First-principles data

perovskite CaTcO3
functional: r2SCAN meta-GGA
μ_0M of the weak FM component: 12.4 mT

scheelite-type KOsO4
functional: a test of r²SCAN+rVV10's magnetic order (no splitting calculated)
average altermagnetic spin splitting (HSE06): 0.000 eV